{"formula": "CdIr2Sn2", "sg": "#164", "case": "(0001)-plane biaxial strain: +3%, cell clamped out of plane", "xc": "HISS", "remark": "without LO-TO splitting", "top zone-centre optical mode [1/cm]": 194}
{"formula": "In2AlGaAs2Sb2", "sg": "#6", "case": "-1.5% equibiaxial strain in (001)", "xc": "DFT (r2SCAN)", "strain energy [meV atom⁻¹]": 4.720, "average of the two in-plane principal stresses (tension taken as positive) [GPa]": -1.784}
{"formula": "La3ScSe4O4", "sg": "#5", "xc": "MACE-MPA-0 (machine-learned potential)", "ΘD (elastic) [K]": 282.3}
{"formula": "Li2Ba2PAs", "sg": "#187", "xc": "PET-OMat-S+D3(BJ) (machine-learned potential)", "remark": "without LO-TO splitting", "top zone-centre optical mode [1/cm]": 366}
{"formula": "Sr2Li2CoO2S2", "sg": "#139", "case": "under uniaxial strain of +1.5% in the [001] direction, other dimensions fixed", "xc": "DFT (LDA)", "DOS near EF (about ±0.2 eV) [states/eV per atom]": 0.349, "spin polarisation in the vicinity of the Fermi level [%]": -68.82, "largest atomic spin magnetic moment [Bohr magnetons]": 1.585}
{"formula": "PtSiGe", "sg": "#31", "xc": "DFT (PBEsol)", "formation enthalpy [eV atom⁻¹]": -0.44}
{"formula": "VTi2Se4Te2", "sg": "C2/m", "xc": "rVV10", "frequency of the lowest Γ-point optical mode (negative values denote imaginary frequencies) [1/cm]": 88.97}
{"formula": "ScPtNiZn", "sg": "#119", "xc": "hybrid DFT (HSE06)", "frequency of the lowest Γ-point optical mode (negative values denote imaginary frequencies) [1/cm]": 132.0}